| compound | symmetry | theory | result |
|---|---|---|---|
| SrScMg4 | F-43m, #216 | DFT-r2SCAN | DOS at the Fermi level 0.72 per eV per atom |
| CuCo(PO4)2 | P21/m, #11 | r2SCAN+U | magnetic moment 0.00 Bohr magnetons per atom |
| MgInNpCl6 | P-31c | r2SCAN+U | onset of opposite-spin states below the top of the valence band 0.60 eV; opposite-spin conduction band edge above the CBM 0.82 eV |
| Na2AgU2Se6 | C2/m, #12 | r2SCAN+rVV10 | E_f -1.25 eV atom⁻¹ |